Computed values

formula, case, method, remark, result
"H abstraction from adsorbed BH2OC(CH3)(CHC(CH3)(O)), giving BHOC(CH3)(CHC(CH3)(O))* + H*, on Mo(111)", -, optB88-vdW//rev-vdW-DF2, the same calculation in rev-vdW-DF2 missed its lab check, "forward barrier E_a,fwd, referenced to the adsorbed reactant 0.07 eV; transition-state energy referenced to the vapour-phase reactant -2.79 eV"
Ir(CH2CHCH)* → Ir* + CH2CHCH* on the Ir(211) surface, -, rev-vdW-DF2, this method missed its lab check, "forward barrier E_a,fwd, referenced to the adsorbed reactant 0.76 eV"
breakdown of CH3C(C)CH already adsorbed on ruthenium (10-11) into CH3CC* and CH*, -, r2SCAN+rVV10//rev-vdW-DF2, the same calculation in rev-vdW-DF2 missed its lab check, "forward barrier E_a,fwd, referenced to the adsorbed reactant 0.63 eV"
decomposition of surface-bound Ta(C2H5)I4 to surface-bound TaI4 and C2H5 on aluminum-terminated Al3Ta(110), -, r2SCAN+rVV10//rev-vdW-DF2, the same calculation in rev-vdW-DF2 missed its lab check, "forward barrier E_a,fwd, referenced to the adsorbed reactant 0.34 eV"
cyclo[CH(O)CHCHCHCHCH]* → cyclo[CCHCH(O)CHCHCH]* + H* on Rh(211), -, optB88-vdW//rev-vdW-DF2, the same calculation in rev-vdW-DF2 missed its lab check, "forward barrier E_a,fwd, referenced to the adsorbed reactant 0.94 eV"
the reaction Ta(NH3)Br5* → Ta(NH2)Br5* + H* on N-terminated ε-TaN(10-11), -, rev-vdW-DF2, this method missed its lab check, "forward barrier E_a,fwd, referenced to the adsorbed reactant 0.34 eV"
"CH2CHCH_ad → CH2CHC_ad + H_ad on PtSi (011) (Si-terminated, axes b < a < c)", -, RPBE//rev-vdW-DF2, -, "forward barrier E_a,fwd, referenced to the adsorbed reactant 2.38 eV"
the reaction Mo(HBr)(NH2)Br3* → Mo(NH2)Br3* + HBr* on Mo/N-terminated β-Mo2N(001), -, rev-vdW-DF2, this method missed its lab check, "forward barrier E_a,fwd, referenced to the adsorbed reactant 0.23 eV"
the reaction Si2Cl6* → SiCl2SiCl3* + Cl* on Si-terminated IrSi(011) (axes b < a < c), -, r2SCAN+rVV10//rev-vdW-DF2, the same calculation in rev-vdW-DF2 missed its lab check, "forward barrier E_a,fwd, referenced to the adsorbed reactant 0.74 eV; transition-state energy referenced to the vapour-phase reactant 0.08 eV"
dissociation of adsorbed C2 into 2 C adatoms on Si-terminated NiSi2(111), -, RPBE//rev-vdW-DF2, the surface itself rearranges; a much lower path may exist, "forward barrier E_a,fwd, referenced to the adsorbed reactant 2.96 eV"
formation of BN(C(CH3)(NCH(CH3)2))(CH(CH3)2)* and H* from BHN(C(CH3)(NCH(CH3)2))(CH(CH3)2)* on the (111) surface of copper, -, rev-vdW-DF2, this method missed its lab check, "forward barrier E_a,fwd, referenced to the adsorbed reactant 0.33 eV"
scission of surface-bound Ti(NH)Cl2 into surface-bound TiCl2 and NH on the N/Ti termination of TiN(100), -, r2SCAN+rVV10//rev-vdW-DF2, "the same calculation in rev-vdW-DF2 missed its lab check; the barrier may be too low, as DFT didn't follow the whole path", "forward barrier E_a,fwd, referenced to the adsorbed reactant 2.56 eV"
the reaction SiH3SiH* → SiH3* + SiH* on Si-terminated CoSi2(111), -, RPBE//rev-vdW-DF2, an earlier saddle may be higher, "forward barrier E_a,fwd, referenced to the adsorbed reactant 0.62 eV"
dissociation of adsorbed SiClF2 into SiClF* and F* on Si-terminated t-WSi2(112) (tetragonal), -, RPBE//rev-vdW-DF2, the surface itself rearranges, "forward barrier E_a,fwd, referenced to the adsorbed reactant 0.65 eV"
the reaction Ti(C2H5)Br3* → TiBr3* + C2H5* on Al-terminated γ-TiAl(110), -, RPBE//rev-vdW-DF2, -, "forward barrier E_a,fwd, referenced to the adsorbed reactant 0.63 eV"
the reaction AlH(Me-amd)* → Al(Me-amd)* + H* on Al/Ni-terminated NiAl(110), "Me-amd: N,N'-dimethylacetamidinate", rev-vdW-DF2, this method missed its lab check, "forward barrier E_a,fwd, referenced to the adsorbed reactant 0.13 eV"